Computed values

Q: What does HSE06 give for Fr2BaAm2O7 (space group I4/mmm)?
A: The theoretical band gap is 2.76 eV.

Q: What does r2SCAN+rVV10 give for C8H5NO6 (space group C2/c)?
A: The theoretical band gap is 3.55 eV.

Task: estimate the HSE06 result for C7H7Cl2NO2S (space group P-1).
Answer: theoretical band gap 4.50 eV

Q: What does r2SCAN+rVV10 give for Sr2Pd2As (space group C2/m)?
A: The theoretical band gap is 0.00 eV.

Q: What does HSE06 give for C11H11BrO2S (space group Cc)?
A: The theoretical band gap is 4.46 eV.

As measured, RuGa2 (Fddd) has an optical gap of 0.85 eV (300 K, direct).
Task: estimate the HSE06 result for RuGa2 (space group Fddd).
Answer: theoretical band gap 0.58 eV

Task: estimate the HSE06 result for Pd14InSb (space group P4/mmm).
Answer: theoretical band gap 0.00 eV

Task: estimate the HSE06 result for TlBe2MoF8 (space group R-3).
Answer: theoretical band gap 4.61 eV

Task: estimate the r2SCAN result for Ca2Zn3InAl4 (space group P-4m2).
Answer: theoretical band gap 0.00 eV

Q: What does HSE06 give for MgMnF5 (space group P-1)?
A: The theoretical band gap is 3.69 eV.

Q: What does HSE06 give for C20H22CdN8O6 (space group P-1)?
A: The theoretical band gap is 2.84 eV.

Task: estimate the HSE06 result for CH3NdO7S (space group P41) (remark: 4f levels left out).
Answer: theoretical band gap 6.44 eV